Simulation summary

Crystal; Symmetry; Case; Functional; Remark; Result
PdCoOSe; R3m, rhombohedral; -; WC; doubtful: it includes the strain energy of another functional's geometry; ΔHf -0.35 eV/atom
Ga₂AlAs₃; Cm, monoclinic; Cm-type order, 44% pairs of dissimilar atoms; DFT-r2SCAN; -; computed E_gap 1.03 eV
GaS; P63/mmc; started as NiAs type; PBE+D3(BJ); -; "electronic DOS in a window of about ±0.2 eV centered on the Fermi energy 0.300 states/eV per atom; Fermi velocity averaged over the Fermi surface 7.323 10⁵ m/s"
SnSi₅; P3m1, trigonal; -; DFT-PBEsol; -; "polycrystalline shear modulus in the Voigt-Reuss-Hill approximation 46.42 GPa; Young's modulus E in the Hill approximation 116.5 GPa; elastic stiffness c11 142.3 GPa; elastic stiffness c12 50.51 GPa; elastic stiffness c13 40.02 GPa; elastic stiffness c33 166.0 GPa"
Sn3S4Se2; Cm; -; PBE+D3(BJ); -; ΔHf -0.49 eV/atom
In3AsSb2; I-4m2; +2.25% biaxial strain in the (001) plane, other dimensions held; DFT-PBEsol; -; "elastic strain energy 9.819 meV/atom; direction-averaged in-plane stress σip (positive for tension) 2.060 GPa"
Ti₄CoNi₃Si₄; Pm, monoclinic; (001) in-plane biaxial strain of +1%; DFT-PBE; -; "length of lattice vector a 6.215 Å; cell parameter along the b axis 3.698 Å; lattice parameter c 6.962 Å; calculated density 5.592 g/cm^3; average distance from each atom to its closest neighbor 2.404 Å; shortest Si–X distance (X in the first shell) 2.290 Å"
Sc7InN8; P2/m; -1.2% uniaxial strain along [001]; DFT-PBE; -; "maximum distance from N to its first-shell neighbors 2.349 Å; average lateral strain 0.233 %"